According to r2SCAN, monoclinic RuCo6 (space group C2/m) has a DOS near E_F (about ±0.2 eV) of 0.696 states/eV per atom, a spin polarisation near the Fermi level of -53.14 % and a max. atomic spin moment m_s of 1.895 Bohr magnetons.
At the r2SCAN level, tetragonal TaMn4Al3 (space group P4/mmm) (remark: doubtful: the run may have ended in a false, metastable or unconverged electronic or spin state) shows a DOS near E_F (about ±0.2 eV) of 0.581 states/eV per atom, a spin polarisation near the Fermi level of -57.08 % and a max. atomic spin moment m_s of 3.187 Bohr magnetons.
According to optB88-vdW, orthorhombic Ag2Te3 (space group Fdd2) has a DOS near E_F (about ±0.2 eV) of 0.065 states/eV per atom.
At the r2SCAN level, orthorhombic W2MoCo3 (space group Pmm2) (P = 6 GPa) shows a DOS near E_F (about ±0.2 eV) of 1.057 states/eV per atom.
According to PBEsol, LuAl2Ga6 (space group P6/mmm) (remark: doubtful: the k-mesh, or the interpolation on it, may be too coarse) has a DOS near E_F (about ±0.2 eV) of 0.384 states/eV per atom.
According to vdW-DF2, tetragonal W3S2 (space group I4/mmm) (cell parameters taken from Nb3S2) has a DOS near E_F (about ±0.2 eV) of 0.871 states/eV per atom.
At the HSE06 level, IrCo2NiAl4 (space group R-3m) shows a DOS near E_F (about ±0.2 eV) of 0.193 states/eV per atom, a spin polarisation near the Fermi level of 1.18 % and a max. atomic spin moment m_s of 1.407 Bohr magnetons.
At the PBEsol+SOC level, tetragonal NiAl2B2 (space group P4/mbm) shows a DOS near E_F (about ±0.2 eV) of 0.296 states/eV per atom.
At the TM level, trigonal Sc2TiN3 (space group P-3m1) shows a DOS near E_F (about ±0.2 eV) of 0.228 states/eV per atom.
At the PBEsol level, hexagonal CrSn2 (space group P6_222) ((0001)-plane biaxial strain: +1.5%, cell clamped out of plane) shows a DOS near E_F (about ±0.2 eV) of 0.712 states/eV per atom, a spin polarisation near the Fermi level of 7.74 %, a max. atomic spin moment m_s of 2.614 Bohr magnetons, an elastic strain energy of 3.684 meV atom⁻¹ and an average in-plane stress (tensile positive) of 2.220 GPa.
According to AM05, rhombohedral Hf3In2 (space group R-3m) (P = 2 GPa) has a DOS near E_F (about ±0.2 eV) of 0.943 states/eV per atom.
At the PBEsol level, cubic Ba2ErNbO6 (barium erbium niobate) (space group Fm-3m) shows a DOS near E_F (about ±0.2 eV) of 1.045 states/eV per atom, a spin polarisation near the Fermi level of -100 % and a max. atomic spin moment m_s of 2.841 Bohr magnetons.
At the PBEsol level, orthorhombic V2FeIr3 (space group Cmmm) shows a DOS near E_F (about ±0.2 eV) of 0.779 states/eV per atom, a spin polarisation near the Fermi level of -22.76 %, a shear modulus (VRH average) of 162.1 GPa, a Young's modulus (Voigt–Reuss–Hill average) of 408.6 GPa, a max. atomic spin moment m_s of 1.181 Bohr magnetons and a Poisson's ratio (Voigt–Reuss–Hill average) of 0.260.
At the r2SCAN+SOC level, tetragonal ZrIr6Al (space group P4/mmm) (uniaxially strained by +1% along [001]) shows a DOS near E_F (about ±0.2 eV) of 0.786 states/eV per atom, an elastic strain energy of 1.065 meV atom⁻¹ and a σ (uniaxial, tension positive) of 2.202 GPa.
According to HSE06, hexagonal MgAu2Ga (space group P6_3/mmc) has a DOS near E_F (about ±0.2 eV) of 0.184 states/eV per atom.
At the PBEsol level, tetragonal BaMg2AgSi (space group I4mm) ((001) plane strained biaxially by +2%) (remark: doubtful: the average over energy may be far from the value at the Fermi level itself, and can even change the other way) shows a DOS near E_F (about ±0.2 eV) of 0.445 states/eV per atom.
According to PBEsol, SmCr2Si2 (space group I4/mmm) has a DOS near E_F (about ±0.2 eV) of 2.905 states/eV per atom and a max. atomic spin moment m_s of 5.327 Bohr magnetons.
According to HSE06+D3(BJ), monoclinic HfSbTe4 (space group C2/m) has a DOS near E_F (about ±0.2 eV) of 0.322 states/eV per atom.
According to PBEsol+SOC, tetragonal VMnAl2 (space group P4/mmm) ((001)-plane biaxial strain: +3%, cell clamped out of plane) has a DOS near E_F (about ±0.2 eV) of 0.760 states/eV per atom, a max. atomic spin moment m_s of 2.357 Bohr magnetons and a maximum magnitude of the site-projected orbital moment of 0.026 Bohr magnetons.
At the PBEsol level, Zn3Cu2O5 (space group Immm) shows a DOS near E_F (about ±0.2 eV) of 0.235 states/eV per atom.
According to AM05, hexagonal Nb2PbC (space group P6_3/mmc) (cell parameters taken from Nb2GaC) has a DOS near E_F (about ±0.2 eV) of 0.410 states/eV per atom.
According to PBEsol, B2 RuGa ((001) plane strained biaxially by +0.75%) has a DOS near E_F (about ±0.2 eV) of 0.879 states/eV per atom, a Fermi velocity averaged over the Fermi surface of 4.895 10⁵ m/s, an elastic strain energy of 1.348 meV atom⁻¹ and an average in-plane stress (tensile positive) of 2.330 GPa.
At the SCAN+rVV10 level, cubic YNi4Cd (space group F-43m) ((001)-plane biaxial strain: +1%, cell clamped out of plane) shows a DOS near E_F (about ±0.2 eV) of 0.664 states/eV per atom.
At the HSE06 level, tetragonal Ni5GaSe2 (space group I4/mmm) shows a DOS near E_F (about ±0.2 eV) of 0.297 states/eV per atom.